Calculated properties

a-SiO2 (1.4 free OH nm⁻²), etch step (*O)3Si(OH) + HF(g) + NH3(g) → (*O)3SiF + H2O(g) + NH3(g) (HF replacing OH, with NH3 as the proton's relay), initial coordination shell of the reacting Si: 4 O at 1.62, 1.64, 1.64 and 1.66 Å, scissile bond 1.62 Å, supercell area 1.45 nm² by r2SCAN+rVV10 (remark: one patch of a glass that a learned potential made; one site of one small amorphous model; other bonds change too; the surface is metastable, as it has a lower form) → Si–F distance of the newly created bond at the product geometry 1.58 Å
F-Si(100) surface (2×1, 1 F on each dimer atom), etch step (*Si)CF3 + F2(g) → *SiF + CF4(g) (F2 breaking the last C-Si back bond; once the site has reacted with 2 F2; C in place of the reacting Si atom), 1.18 nm² surface cell by r2SCAN+rVV10 (remark: may include the relief of strain in an etched pit) → Si–F distance of the newly created bond at the product geometry 1.61 Å
non-crystalline Si3N4 with surface concentrations [NH2] = 4.3 nm⁻² and [NH] = 4.3 nm⁻², etch step (*N)2(*NH)Si(NH2) + HF(g) + NH3(g) → (*N)2(*NH)SiF + NH3(g) + NH3(g) (HF replacing NH2, with NH3 as the proton's relay), initial coordination shell of the reacting Si: 4 N at 1.71, 1.71, 1.81 and 1.85 Å, scissile bond 1.71 Å, supercell area 1.16 nm² by r2SCAN+rVV10 (remark: its edge-sharing tetrahedra may be unusually reactive; one patch of a glass that a learned potential made; one site of one small amorphous model; the surface is metastable, as it has a lower form) → Si–F distance of the newly created bond at the product geometry 1.61 Å